Computed values

r2SCAN gives gold antimonide (Au8Sb) in I4/mmm a density of states within about 0.2 eV of the Fermi level of 0.302 states/eV per atom.
HSE12 gives the (001) surface of Cr-Ir compound CrIr2 in Cmcm (slab thickness = 4.2 Å) a density of states within about 0.2 eV of the Fermi level of 0.683 states/eV per atom.
r2SCAN gives the (110) surface of Hf3Zr2CN4 in I4/mmm (slab thickness = 9.1 Å) a density of states within about 0.2 eV of the Fermi level of 0.315 states/eV per atom.
r2SCAN gives the (110) surface of Mn2ZnGa in Fm-3m (8.3 Å film) a density of states within about 0.2 eV of the Fermi level of 0.456 states/eV per atom and a largest spin moment on one atom of 4.127 μB.
r2SCAN gives the (101) surface of Mn-Co-Al compound MnCo4Al5 in P4/mmm (slab thickness = 11.1 Å) (remark: doubtful) a density of states within about 0.2 eV of the Fermi level of 0.384 states/eV per atom, a spin polarisation near the Fermi level of 0.23 % and a largest spin moment on one atom of 3.766 μB.
r2SCAN gives the (110) surface of Ru-Rh-Al compound RuRh4Al5 in P4/mmm (slab thickness = 6.3 Å) a density of states within about 0.2 eV of the Fermi level of 0.470 states/eV per atom.
r²SCAN+D4 gives lutetium lanthanum oxide (LuLaO2) in R-3m a density of states within about 0.2 eV of the Fermi level of 0.183 states/eV per atom.
optB86b-vdW gives In3PAs2 in P-3m1 (remark: doubtful) a density of states within about 0.2 eV of the Fermi level of 0.518 states/eV per atom.
BEEF-vdW predicts that the (0001) surface of Ru-Ir-Co compound RuIr2Co2 in R-3m (slab thickness = 10.5 Å) has a density of states within about 0.2 eV of the Fermi level of 1.535 states/eV per atom, a spin polarisation near the Fermi level of -16.61 % and a largest spin moment on one atom of 1.657 μB.
HSE06 gives the (110) surface of AgZn4 in I4/m (4.3 Å film) (remark: doubtful) a density of states within about 0.2 eV of the Fermi level of 0.347 states/eV per atom.
r²SCAN+SOC gives the (100) surface of thorium ruthenium silicide (ThRuSi3) in I4mm (slab thickness = 4.2 Å) a density of states within about 0.2 eV of the Fermi level of 0.599 states/eV per atom.
PBEsol predicts that the (010) surface of Rh5Cu in C2/m (3.8 Å film) has a density of states within about 0.2 eV of the Fermi level of 2.079 states/eV per atom.